Calculated properties

| Crystal | Space group | Case | Functional | Remark | Result | experiment |
|---|---|---|---|---|---|---|
| ordered Hf<sub>0.5</sub>Ti<sub>0.5</sub>O<sub>2</sub>(001) | No. 13 | 7.7 Å thick | GGA-PBE | - | computed band gap 2.31 eV | Hf0.5Ti0.5O2 (orthorhombic, Pbcn): optical gap = 3.42 eV (nanostructure, nanocrystalline sputtered film, allowed indirect transition, optical transmission) |
| TiTaSiGe | Cm | (010) surface, 5.4 Å film | GGA-PBE | - | mean distance to the nearest neighbour 2.520 Å; distance between the film's outermost nuclei 3.999 Å; shortest distance between two atoms 2.453 Å | - |
| Hf<sub>2</sub>CO(10-10) | No. 166 | 4.7 Å thick | GGA-PBEsol | - | mean distance to the nearest neighbour 2.116 Å; distance between the film's outermost nuclei 4.412 Å; shortest distance between two atoms 1.977 Å | - |
| ordered In<sub>0.5</sub>Ga<sub>0.5</sub>S | No. 164 | atomically thin sheet, 1 monolayer | r²SCAN+rVV10 | doubtful | ionization energy 6.42 eV | - |